First-principles data

reaction Al(Me-amd)(CH3)2* → Al(CH3)2* + Me-amd* on Ru(0001), Me-amd: N,N'-dimethylacetamidinate by harmonic transition-state theory on RPBE//rev-vdW-DF2 (remark: a bond is so stretched that an adsorbate may be little more than its pieces) → log10(kf/s⁻¹) at 200 °C 12.0, log10(kf/s⁻¹) at 300 °C 12.4, log10(kf/s⁻¹) at 400 °C 12.6